DFT results

gas-phase dissociation SeMe(NCO) → Se(NCO) + CH3 by CCSD(T)//ωB97X-D3(BJ) (remark: not checked against measurements) → bond dissociation energy at 0 K 2.60 eV